Formula & Case & Theory & Remark & Anisotropic ¹⁸⁷Re hyperfine constant b (A∥ = a + 2b) [MHz] \\
\hline
beta-N4Si3 & Re(Si), charge +1, spin 1, about Cs symmetry, nucleus: Re with 4 N at 1.85 to 1.94 Å, part of the defect and with the most spin & r2SCAN on HSE06 geometries & transition-metal guests' couplings missed their lab check; the orbital term is left out, and may be large & 62.3 \\